sodium copper oxide (Na2CuO2) (Immm) was studied in DFT-PBE, where its lattice parameter a equals 3.001 Å, its lattice constant b equals 4.549 Å, its length of lattice vector c equals 9.927 Å, its D_calc equals 3.469 g/cc, its mean nearest-neighbor separation equals 2.132 Å and its min. internuclear distance equals 1.994 Å.
Be substituting for B in zinc-blende BP (F-43m) (1 in 27) was studied in DFT-PBE, where its lattice parameter a equals 4.562 Å, its mean distance between the dopant and its 4 nearest neighbours equals 2.044 Å and its volumetric strain based on volume per atom equals 0.883 %.
Within DFT-PBEsol, cesium lithium iron bromide (Cs4LiFeBr8) (P4/mmm) is found to have a lattice parameter a of 7.972 Å and a length of lattice vector c of 9.382 Å.
lead germanide (PbGe) (F-43m) was studied in DFT-PBE, where its lattice parameter a equals 6.427 Å.